Task: estimate the RPBE//rev-vdW-DF2 result for CH2CO on Mo(321) (remark: the same calculation in rev-vdW-DF2 missed its lab check on binding energies).
Answer: harmonic Gibbs free energy of adsorption at 10 Pa and 200 °C -0.60 eV, harmonic Gibbs free energy of adsorption at 10 Pa and 300 °C -0.32 eV and harmonic Gibbs free energy of adsorption at 10 Pa and 400 °C -0.04 eV

Task: estimate the r2SCAN+rVV10//rev-vdW-DF2 result for molecularly adsorbed cyclohexa-1,3-diene on ruthenium (10-15) (chd: 1,3-cyclohexadiene) (remark: the same calculation in rev-vdW-DF2 missed its lab check on binding energies).
Answer: harmonic Gibbs free energy of adsorption at 10 Pa and 200 °C -2.12 eV, harmonic Gibbs free energy of adsorption at 10 Pa and 300 °C -1.84 eV and harmonic Gibbs free energy of adsorption at 10 Pa and 400 °C -1.57 eV